Computed values

Crystal, System, Theory, Remark, Quadrupole coupling constant C_Q of ¹¹⁵In [MHz], η_Q
amorphous InGaZnO4 of low density (5.53 g/cm³), "In atom (bonded to 5 O at 2.04 to 2.21 Å), defect-free, quenched sample 8", r²SCAN, "such values missed their lab check, which had only other elements; a learned potential made the glass; the sign means little, as η is near 1", -227, 0.92